trigonal Sn₂VTaS₆TeSe (space group P3m1) ((0001) biaxial strain, ε = +1.6%) was studied in rVV10, where its D(E) averaged from about 0.4 eV below to about 0.4 eV above EF equals 0.423 states/eV per atom, its spin polarisation near the Fermi level equals 38.40 %, its highest spin magnetic moment among all atomic sites equals 1.192 μ_B, its energy relative to the unstrained structure equals 4.896 meV atom⁻¹ and its mean in-plane stress σ∥ (positive = tensile) equals 2.006 GPa.
orthorhombic YRbOSe (space group Pmm2) (in the RbLaOSe lattice) was studied in MACE-MPA-0 (machine-learned potential), where its Hill shear modulus equals 14.10 GPa, its E_VRH equals 35.61 GPa, its Poisson's ratio (Voigt–Reuss–Hill average) equals 0.263, its aggregate compressional wave velocity VP equals 3.598 km/s, its aggregate shear-wave velocity VS equals 2.041 km/s and its ΘD (elastic) equals 210.6 K.
Within PBE, trigonal ZrSi₇C₈ (space group P3m1) (remark: doubtful: it includes the strain energy of another functional's geometry) is found to have a ΔEf of -0.16 eV/atom.
Pd2Pb3 (space group P-3m1) was studied in PBE, where its D(E) averaged from about 0.2 eV below to about 0.2 eV above EF equals 0.446 states/eV per atom.